DFT results

Crystal & Space group & Functional & Formation energy [eV/atom] \\
\hline
tetragonal BiSnSb2 & P4/mmm & r2SCAN+rVV10 & 0.0 \\
rhombohedral Co3NiNa4O8 & R-3m & r2SCAN+U & -1.5 \\